At the r2SCAN level, orthorhombic BaLaSiN3 in Cmce, #64 shows an energy of formation of -1.45 eV per atom. At the r2SCAN level, monoclinic LuCu3O6 in C2/m, #12 shows an energy of formation of -1.41 eV per atom. According to r2SCAN+rVV10, hexagonal KZnHTe in P63mc, #186 has an energy of formation of -0.64 eV per atom. At the r2SCAN+rVV10 level, rhombohedral Ba2N in R-3m, #166 shows an energy of formation of -0.64 eV per atom.